Calculated properties

## BaSi4O9 in Pbcm
HSE results
computed band gap Eg: 6.67 eV

## RbNa2Bi3Te3S3 in C2/m
r2SCAN+rVV10 results
calculated density: 5.38 g/cm³
energy relative to competing phases: 84 meV/atom
cohesion energy: 2.99 eV atom⁻¹

## HfCu4Ag in F-43m, neutral Cu vacancy
r²SCAN results
vacancy-induced Δμ_tot: 0.00 Bohr magnetons

## La2Te3O12 in C2/c
r²SCAN results
stabilisation energy of the self-trapped hole relative to the delocalised hole: 1.15 eV
self-trapped hole level depth: 3.00 eV
depth of the small hole polaron state localised on oxygen: 3.00 eV

## Bi2Sc2HfSnO12 in Cmm2
r2SCAN+rVV10 results
net spin moment: 0.00 μB per atom

## IrSn2 in Fm-3m
r²SCAN results
ΔHf: -0.30 eV atom⁻¹

## calcite-type GaBO3 in R-3c
HSE results
computed band gap Eg: 6.21 eV

## LiGdAg8Cd2Sn4Se8S8 in C2
r2SCAN+rVV10 results
mean atomic volume: 25.8 A^3/atom